[LAK with a full core hole on r2SCAN geometries] a-In–Ga–Zn–O with cation ratio In:Ga:Zn = 1:3:2, O atom (neighbours Zn at 1.89 Å (which has 3 O), Zn at 1.96 Å (4 O), Zn at 2.00 Å (4 O), Zn at 2.10 Å (4 O); 2.46 Å from the defect) at an O vacancy (charge +2; the missing O was bonded to 1 In, 1 Ga and 2 Zn; nearest metals Ga at 1.9 Å, Zn at 2.3 Å, Zn at 2.3 Å, In at 2.8 Å and Zn at 3.4 Å), 1 eV broadening, energy scale calibrated to ZnO's measured peak (remark: not checked against measurements; a learned potential made the glass): O K-edge absorption intensity at the top of peak 1 of 3 (as a cross section) = 0.93 Mb, O K-edge XAS peak cross-section (peak 2 of 3) = 0.95 Mb, O K-edge XANES peak cross-section (peak 3 of 3) = 0.40 Mb
[r2SCAN with a full core hole] In-Ga-O in the amorphous phase (In:Ga at. ratio 1:1), O atom (neighbours In at 2.09 Å (which has 5 O), In at 2.13 Å (6 O), Ga at 2.19 Å (5 O), In at 2.23 Å (6 O)), defect-free, quenched sample 2, rearranged to a lower form, 1 eV broadening, energy scale calibrated to ZnO's measured peak (remark: not checked against measurements; a learned potential made the glass): O K-edge absorption intensity at the top of peak 1 of 2 (as a cross section) = 1.11 Mb, O K-edge XAS peak cross-section (peak 2 of 2) = 0.93 Mb
[r2SCAN with half a core hole] a-In–Ga–Zn–O with cation ratio In:Ga:Zn = 1:3:6, O atom (neighbours Zn at 2.04 Å (which has 5 O), Zn at 2.07 Å (4 O), In at 2.08 Å (5 O), Zn at 2.15 Å (4 O); 2.41 Å from the defect) at an O vacancy (charge +2; the missing O was bonded to 1 In and 3 Zn; nearest metals Zn at 2.2 Å, Zn at 2.2 Å, Zn at 2.3 Å, In at 2.4 Å and Zn at 3.0 Å), 1 eV broadening, energy scale calibrated to ZnO's measured peak (remark: not checked against measurements; a learned potential made the glass; includes a lasting rearrangement of the glass): O K-edge absorption intensity at the top of peak 1 of 4 (as a cross section) = 1.24 Mb, O K-edge XAS peak cross-section (peak 2 of 4) = 0.92 Mb, O K-edge XANES peak cross-section (peak 3 of 4) = 0.75 Mb, O K-edge XAS intensity at the top of peak 4 of 4 (as a cross section) = 0.53 Mb
[r2SCAN with half a core hole] a-In–Ga–Zn–O with cation ratio In:Ga:Zn = 1:1:2, O atom (neighbours Ga at 1.89 Å (which has 4 O), Zn at 2.01 Å (4 O), Zn at 2.03 Å (5 O), In at 2.12 Å (6 O)), defect-free, quenched sample 6, 1 eV broadening, energy scale calibrated to ZnO's measured peak (remark: not checked against measurements; a learned potential made the glass): absorption cross-section at the only O K-edge peak = 1.25 Mb